Simulation summary

amorphous SiO2 with 4.1 OH/nm², band of the Si-H stretch of SiH bonded to Cl and two O (one mode per cell) at the reacting site after the step O-SiHCl2* + H2O → O-SiHCl(OH)* + HCl (earlier: SiHCl3 binds at O-H and loses Cl as HCl), cell area 1.5 nm² by rev-vdW-DF2 (remark: such values missed their lab check in r2SCAN+rVV10; one small patch, and a learned potential made the glass; the product may have lower forms) → harmonic wavenumber 2250 cm-1
Ge-doped monoclinic ZrO2 (P21/c) with 6.25% of cation sites doped and uncompensated O vacancies on 1.56% of O sites, fully relaxed, single Zr30Ge2O63 SQS by r²SCAN+rVV10 → mean Bader charge of Ge 1.95 e, mean Bader charge of Zr 2.68 e, mean Bader charge of O -1.34 e
clean W(110) surface, reaction Ta(NMe2)5 → Ta(NMe2)4* + NMe2* (Ta(NMe2)5 = pentakis(dimethylamido)tantalum) at a full inhibitor layer of butanethiol (bound by BuSH → C4H9* + S* + ½ H2; 2.7 per nm²), 1.48 nm² supercell by r²SCAN+rVV10 (remark: not checked against measurements; an unconfirmed saddle; the inhibitors move aside, over an unknown barrier) → transition-state energy (relative to the separated reactants) 1.22 eV, activation barrier (from the adsorbed state) 2.18 eV, shift of the transition-state energy by the inhibitor (inhibited less uninhibited surface, each at its best site) 3.77 eV
the gas-phase dissociation RuF2(NH2) → RuF2 + NH2 by r²SCAN-D4//ωB97X-D3(BJ) (remark: not checked against measurements; a ground state's spin is unsure) → bond dissociation energy at 0 K 2.16 eV
bare Mo(110) surface, ordered monolayer of the amine C4H11N (R-NH2 → RNH2*, R = butyl), molecules packed at 3.58 per nm², 1 to a cell by r²SCAN+rVV10 on rev-vdW-DF2 geometries (remark: not checked against measurements) → reaction energy per molecule (from the uncoated surface and the gas, negative if favourable) -1.47 eV, work function of the uncoated surface 4.76 eV
amorphous HfO2 with 6.7 OH/nm², reaction [CH3O3S]* + Hf(NMe2)4 → NMe2* + [CH3O3S]Hf(NMe2)3* (Hf(NMe2)4 = tetrakis(dimethylamido)hafnium) at a full inhibitor layer of methanesulfonic acid (bound by MeSO3H + OH* → CH3SO3* + H2O; 4.2 per nm²), less one molecule per cell,, surface cell area 1.19 nm², p = 10 Pa by transition-state theory on HSE06-D3(BJ)//r²SCAN+rVV10 (remark: not checked against measurements; from a constrained structure, not a true saddle; one patch of a glass that a learned potential made; the reference layer relaxed to a lower form; with estimated vibrations) → log10 of the rate constant of the reaction from the adsorbed state in s⁻¹ (250 °C) -1.5
the reaction CH3CH* → CH3C* + H* on Si-terminated MnP-type RhSi(011) (axes b < a < c) by harmonic transition-state theory on rev-vdW-DF2 (remark: this method missed its lab check on barriers) → log10 of the forward rate constant in s⁻¹ (200 °C) 1.3, log10 of the forward rate constant in s⁻¹ (300 °C) 3.4, log10 of the forward rate constant in s⁻¹ (400 °C) 4.9, log10 of the backward rate constant in s⁻¹ (300 °C, per site at unit coverages) 9.6
gas-phase dissociation Ir(PMe3) → Ir + PMe3 by CCSD(T)//ωB97X-D3(BJ) (remark: not checked against measurements; includes a large, rough spin-orbit shift) → bond dissociation energy at 0 K 2.84 eV
amorphous ternary oxide containing indium and gallium in a mole ratio of 3 to 1, O atom (neighbours Ga at 1.84 Å (which has 4 O), Ga at 1.87 Å (5 O), In at 2.22 Å (6 O)), non-defective cell, melt-quench realization 4, spectrum broadened by 1 eV, photon energies calibrated using the experimental ZnO peak by r²SCAN with a full core hole (remark: such values missed their lab check; a learned potential made the glass) → onset of the O K-edge absorption (where the cross-section reaches 0.25 Mb) 532.16 eV, centroid of the O K-edge absorption (over 528 to 548 eV) 538.69 eV, peak energy of the O K-edge absorption (1st of 3 peaks) 534.1 eV, peak energy of the O K-edge absorption (2nd of 3 peaks) 536.8 eV, peak energy of the O K-edge absorption (3rd of 3 peaks) 540.9 eV
clean amorphous InGaZnO4, Si atom (in C2H8NSi; bonded to 2 H and N, and to O of the surface) of reacted SiH3(NMe2) (split into C2H8NSi (on O and Zn) and H (on Ga)), adsorption density 0.86 nm⁻² by HSE06 ΔSCF on r²SCAN+rVV10 geometries (remark: its lab check passed, but had no case like this; one small patch, and a learned potential made the glass; other products may be lower) → core-level Si 2p3/2 binding energy (from the vacuum level of the adsorbate-free surface, calibrated to one measured line) 107.60 eV
2H-AlN, Cd_Al center, using elemental reference phases for the atomic chemical potentials by DFT-HSE06 (remark: not checked against measurements) → formation energy with Fermi level in mid gap 4.90 eV, most stable charge with Fermi level in mid gap -1 e, formation energy with Fermi level at valence band top (charge +1) 6.34 eV, formation energy with Fermi level at valence band top (charge 0) 6.72 eV, formation energy with Fermi level at valence band top (charge -1) 7.70 eV
gaseous ZrH4, name: zirconium tetrahydride by CCSD(T)//ωB97X-D3(BJ) (remark: not checked against measurements) → vertical ionization energy 11.02 eV, adiabatic ionization energy (the cation is rearranged) 8.33 eV, vertical electron affinity 0.63 eV, adiabatic electron affinity 0.94 eV, anion vertical detachment energy 1.11 eV
Si(100)-(2×1), with one F on each dimer atom, etch step (*Si)2(*SiF)Si• + HBr(g) → (*Si)2(*SiF)SiBr + H(g) (the dangling bond taking Br from HBr), 1.18 nm² cell by transition-state theory on RPBE//r²SCAN+rVV10 (remark: r2SCAN+rVV10 missed its lab check on barriers; semilocal DFT tends to lower or remove radicals' barriers) → log10 of the rate of crossing the barrier in s⁻¹ (from the gas at 1 Torr, per free site, 25 °C) -7.2, log10 of the rate of crossing the barrier in s⁻¹ (from the gas at 1 Torr, per free site, 250 °C) -2.4, log10 of the rate of crossing the barrier in s⁻¹ (from the gas at 1 Torr, per free site, 600 °C) 0.4
amorphous Al2O3 with 7.2 OH/nm², reaction CF3C2H4SH → C3H4F3S* + H* (by S-H scission), 1.11 nm² supercell by HSE06-D3(BJ)//r²SCAN+rVV10 (remark: not checked against measurements; one patch of a glass that a learned potential made; the slab has a lower form) → reaction energy (from the separated reactants to the adsorbed products) -0.58 eV
unsupported (100) nanosheet comprising 6 cationic layers of antipolar Pbca-ZrO2, planes indexed using lattice constants 10.1, 5.3, 5.1 Å, after adsorption of 4 H2O on each face of the 27 Å² cell by LDA on r²SCAN+rVV10 geometries (remark: the same calculation in r2SCAN+rVV10 missed its lab check) → surface energy (mean of both faces, relative to the crystal and free H2O at 0 K) -1.8 J/m², energy change from the bare film (per H2O taken up, negative if favorable) -1.551 eV
pseudomorphic Fe/Au(110) by RPBE (remark: the same calculation in r2SCAN+rVV10 missed its lab check on wetting; two layers have merged into one denser, buckled layer) → energy per atom to add monolayer 3 from the unstrained bulk metal -0.23 eV
amorphous Si3N4 surface with 4.3 NH2 nm⁻² and 4.3 NH nm⁻², reaction Ru(tmm)(CO)3 → Ru(tmm)(CO)2* + CO (Ru(tmm)(CO)3 = tricarbonyl(trimethylenemethane)ruthenium) at a full inhibitor layer of methanesulfonic acid (bound by MeSO3H + NH2* → CH3SO3* + NH3; 3.4 per nm²), surface cell area 1.16 nm², p = 10 Pa by transition-state theory on ωB97M-V//r²SCAN+rVV10 (remark: not checked against measurements; from a constrained structure, not a true saddle; its edge-sharing tetrahedra may be unusually reactive; one patch of a glass that a learned potential made; the final products' energy is unknown; the slab has a lower form; with estimated vibrations) → log10 of the net rate per site in s⁻¹, ignoring competing reactions (150 °C) -36.3, log10 of the net rate per site in s⁻¹, ignoring competing reactions (250 °C) -29.4, log10 of the net rate per site in s⁻¹, ignoring competing reactions (350 °C) -24.7
Σ9 (221)[1-10] symmetric tilt grain boundary in fluorite NiSi2 by DFT-r2SCAN (remark: not checked against measurements) → grain boundary energy 0.744 J/m², excess volume per area 0.24 Å
TS for the gas-phase reaction of MoCl5 with Si(NH2)4 to give Mo(NH2)Cl4 and SiCl(NH2)3, doublet path; second reactant: a molecular model of an amino group; surface modeled: silicon nitride by ωB97X-D3(BJ) → Si-Cl distance (forming bond) 2.21 Å, Si-Cl Mayer bond order (forming bond) 0.72
gas-phase reaction SnMe3(NiPr2) → SnHMe3 + iPrN=CMe2 by r²SCAN-D4//PBE0-D3(BJ) (remark: not checked against measurements) → reaction enthalpy at 298 K 57.7 kJ/mol
gaseous InH2(NH2), name: amidodihydridoindium by ωB97M-V//ωB97X-D3(BJ) (remark: not checked against measurements) → vertical ionization energy 9.25 eV, adiabatic ionization energy 8.58 eV, adiabatic electron affinity 0.29 eV, anion vertical detachment energy 1.03 eV
TiSi2 [Fddd], interstitial Nb by DFT-r2SCAN (remark: not checked against measurements; a lower, disordered structure isn't counted; it pushes an atom of Ti off its site) → solution energy (against bulk Nb) 2.55 eV
tetragonal (P42/nmc) Hf0.5Zr0.5O2 with Al on 12.5% of the cation sites and F on 6.25% of the anion sites, stress-free, one quasi-random Hf14Zr14Al4O60F4 cell by DFT-HSE06 (remark: not checked against measurements; the tetragonal cell is distorted, and is tetragonal only on average) → shortest edge of the pseudocubic cell 5.004 Å, middle edge of the pseudocubic cell 5.066 Å, longest edge of the pseudocubic cell 5.278 Å
additional C atom in a-Ta2N, in one cell, at the highest saddle of the easiest endless path, with nearby atoms Ta 1.99, Ta 2.12, Ta 2.21, Ta 2.30, Ta 2.31 Å away by DFT-r2SCAN (remark: a learned potential made the glass) → Bader charge of C -1.67 e, rough partial volume of C 10.8 Å³, largest displacement of a host atom (one of N) 1.78 Å